DFT results

Q: What does r2SCAN+rVV10 give for the (101) surface of Lu2HgS4 [Pnma]?
A: The IP is 5.55 eV.

Task: estimate the HSE06 result for fluorite-type PbF₂.
Answer: calculated direct band gap 5.86 eV
In experiments on PbF2 (Fm-3m), the band gap is 5.0 eV (cubic).

Task: estimate the VASP (PBE) result for Sn in Cu at 300 °C.
Answer: vacancy–solute binding energy 0.393 eV, lattice relaxation volume of the solute 11.8 Å³, attempt frequency Γ0 3.03 THz and common logarithm of the diffusion constant of the solute in cm²/sec -15.31

Task: estimate the PBEsol result for the Ta-Ni-Sn compound Ta₅Ni₆Sn₆ [Cm, #8].
Answer: ρ 10.66 g/cm3 and N(EF) 0.30 per eV per atom

Task: estimate the r2SCAN+rVV10 result for ZnTiSb₂O₆ [R3, #146].
Answer: net magnetization 0.00 μ_B/atom

Q: What does r2SCAN+U give for the thallium nickel fluoride TlNiF₇ [P2₁, #4]?
A: The ρ is 6.02 g/cm3 and the energy above the convex hull of competing phases is 14 meV per atom.

Task: estimate the r2SCAN+rVV10 result for InTiSBr5 [P21].
Answer: ρ 4.31 g/cm3, energy above the convex hull of competing phases 60 meV per atom and cohesive energy 3.40 eV per atom

Task: estimate the HSE06 result for Ba₂Sb₂O₅ [P2₁/c, #14].
Answer: calculated direct band gap 2.62 eV